Compound, Functional, Remark, Carrier density per unit area [10¹²/cm²], ⟨Φ_B⟩ [eV], Smallest buckling amplitude among the nitride planes [Å], two-dimensional electron gas (2DEG) depth [Å], Subband splitting ΔE [eV]
"HfN on nitride planes Al·Al·Ga·Al·Al·Ga·Al·Al·Ga·Al on GaN at −2% strain, Al in channel plane 6", PBE, planes in order from the GaN, 14.7, 0.899, 0.61, 16.7, 0.213
"NbC on thirteen monolayers of aluminum nitride on GaN strained by −2%, with indium in atomic plane 4 of the channel", PBE, planes in order from the GaN, 23.5, 2.07, 0.60, 8.11, 1.15
"NbN on nitride planes Al·Al·Al·Al·Al·Al·Al·Al·Al·Al·Al·Al on GaN at −0.3% strain, In in channel plane 3", PBE, planes in order from the GaN, 32.0, 1.62, 0.58, 5.77, 1.01
TiC on 14 monolayers of aluminum nitride on GaN at a strain of −2.2% with indium in channel monolayer 2, PBE, planes in order from the GaN, 18.7, 2.38, 0.61, 3.80, 1.02
"−2.4%-strained GaN with In in channel plane 3, capped by 7 ML of AlN and then TiN", LDA, planes in order from the GaN, 7.87, 2.19, 0.59, 5.68, 1.18
"(AlN)_7(GaN)_3 stack between GaN and Zr (ε = +0.5%, In in channel layer 2)", PBE, planes in order from the GaN, 18.3, 1.48, 0.57, 3.86, 0.770